Simulation summary

| Compound | Functional | Remark | Result |
|---|---|---|---|
| tetragonal HfO₂(101) on top of InSe(0001) (P6̄m2) | r²SCAN+rVV10 | - | work of separation 0.355 J/m²; shortest distance across 3.09 Å; interface dipole 0.345 eV |
| bcc W(110) on top of K₂O(110), fit 2 | r²SCAN+rVV10 | this method failed a lab check: work of separation | work of separation 1.53 J/m² |
| YMg(100) on top of TiTe₂(0001), fit 2 | r²SCAN+rVV10 | - | work of separation 1.86 J/m²; shortest distance across 2.91 Å; contact potential -1.97 eV |
| R-3m KNdS2(0001) on P-3m1 MgI2(0001) | r²SCAN+rVV10 | - | work of separation 0.174 J/m²; shortest distance across 3.66 Å; interface dipole -0.339 eV |
| Pt₃Te₄(0001) on top of fcc Co(110) | r²SCAN+rVV10 | - | work of separation 1.97 J/m²; shortest distance across 2.54 Å; contact potential 0.180 eV |
| Ru(0001) on top of Bi₂Te₂S(0001) | r²SCAN+rVV10 | this method failed a lab check: work of separation | work of separation 1.58 J/m² |
| Al-terminated V₂AlC(0001) (211 MAX structure)/Cd(0001) interface | r²SCAN+rVV10 | - | work of separation 1.36 J/m²; work of adhesion (at most twice the metal's surface energy) 0.919 J/m²; contact angle 0 degrees; spacing 2.86 Å |
| YPt₂(110) on top of Cu₂SnTe₃(010) | r²SCAN+rVV10 | - | work of separation 1.63 J/m²; shortest distance across 2.54 Å; contact potential -0.451 eV |